DFT results

DFT-PBEsol run on Al2B4N3P3 [C222, orthorhombic], neutral vacancy on the phosphorus sublattice (V_P) (next to 4 B), 48-atom cell, from the pure elements finished: formation energy = 2.39 eV
TM run on Mg2TiRh4In [P4/mmm, tetragonal], tin atom occupying an indium lattice site (Sn_In), 1 in 4 finished: density of states within about 0.4 eV of the Fermi level = 0.260 states/eV per atom
DFT-PBEsol run on Rb2MnF5 [P4/mmm], neutral Rb vacancy, 32-atom cell (remark: doubtful) finished: net spin moment of the cell = 0.001 μB, largest spin moment on one atom = 3.039 μB
DFT-PBEsol run on CdZn5S3Se3 [R3], neutral Se vacancy, 24-atom cell, from the pure elements finished: formation energy = 2.80 eV